First-principles data

| Crystal | Space group | System | Method | Remark | Result |
|---|---|---|---|---|---|
| orthorhombic CoCu3Pt2 | Pmmm | +1.5% biaxial strain in (001), no Poisson relaxation | PET-OMat-S (machine-learned potential) | - | E(ε) − E(0) 7.030 meV per atom; half-trace of the in-plane stress tensor (compression negative) 5.517 GPa |
| monoclinic C2N5Ti6Zr | Cm | uniaxially strained by -3% along [010], zero transverse strain | GFN1-xTB (tight binding) | - | E(ε) − E(0) 11.24 meV per atom; uniaxial stress (+ tensile, − compressive) -14.67 GPa |
| trigonal As6BiK3Se12 | P-3 | under uniaxial strain of -1% in the [1-100] direction | PET-OMAD-S+D3(BJ) (machine-learned potential) | - | E(ε) − E(0) 0.355 meV per atom; uniaxial stress (+ tensile, − compressive) -0.447 GPa |
| tetragonal B7N4P3 | I-4m2 | under uniaxial strain of +3% in the [100] direction | DFT-PBEsol | - | E(ε) − E(0) 11.05 meV per atom; uniaxial stress (+ tensile, − compressive) 14.44 GPa |
| G-phase Al12Mn | - | -0.75% equibiaxial strain in (001) | MACE-MPA-0 (machine-learned potential) | - | E(ε) − E(0) 0.759 meV per atom; half-trace of the in-plane stress tensor (compression negative) -1.052 GPa |
| Ni5Cu2Au2 | Immm | +1% biaxial strain in the (001) plane | PET-OMat-S (machine-learned potential) | - | E(ε) − E(0) 2.061 meV per atom; half-trace of the in-plane stress tensor (compression negative) 2.625 GPa |
| tetragonal silicon(IV) sulfide | I-42d | shear strain of +3.6% between the [110] and [001] directions | PET-MAD-S 1.6 (machine-learned potential) | - | E(ε) − E(0) 3.227 meV per atom; tangential stress 1.278 GPa |
| hexagonal GaInO3 | P61 | uniaxially strained by -3% along [0001], zero transverse strain | DFT-r2SCAN | - | E(ε) − E(0) 5.362 meV per atom; uniaxial stress (+ tensile, − compressive) -3.253 GPa |
| rhombohedral AlAs4B3 | R3m | under uniaxial strain of +1% in the [1-100] direction | DFT-r2SCAN | - | E(ε) − E(0) 1.071 meV per atom; uniaxial stress (+ tensile, − compressive) 2.199 GPa |
| monoclinic Al4CoCu2 | C2/m | +3% equibiaxial strain in (001) | EAM (force field) | doubtful: it relaxed to a cell whose proportions differ from the given one's by over 8% | E(ε) − E(0) 9.386 meV per atom; half-trace of the in-plane stress tensor (compression negative) 3.298 GPa |
| hexagonal B2Ir3Pu | P6/mmm | +1.6% equibiaxial strain in (0001) | MACE-MPA-0 (machine-learned potential) | - | E(ε) − E(0) 8.750 meV per atom; half-trace of the in-plane stress tensor (compression negative) 6.363 GPa |
| monoclinic Mo2S2Se4W | Cm | -3.6% biaxial strain in (001), no Poisson relaxation | GFN1-xTB (tight binding) | doubtful: it relaxed to a cell whose proportions differ from the given one's by over 8% | E(ε) − E(0) 23.84 meV per atom; half-trace of the in-plane stress tensor (compression negative) -6.523 GPa |
| In2F3 | C2/m | +1.5% biaxial strain in the (001) plane | SevenNet-l3i5 (machine-learned potential) | - | E(ε) − E(0) 1.168 meV per atom; half-trace of the in-plane stress tensor (compression negative) 0.605 GPa |
| rhombohedral S7SeSn3Ti | R3m | under uniaxial strain of -1% in the [0001] direction | PET-MAD-S 1.6 (machine-learned potential) | - | E(ε) − E(0) 0.675 meV per atom; uniaxial stress (+ tensile, − compressive) -0.907 GPa |
| trigonal mercury oxide (HgO) | P3221 | uniaxially strained by +2% along [11-20], zero transverse strain | r2SCAN+D3(BJ) | - | E(ε) − E(0) 0.865 meV per atom; uniaxial stress (+ tensile, − compressive) 1.192 GPa |
| Ga4TaNb3O16 | C2 | -2.4% uniaxial strain along [001] | DFT-PBEsol | - | E(ε) − E(0) 5.235 meV per atom; uniaxial stress (+ tensile, − compressive) -6.283 GPa |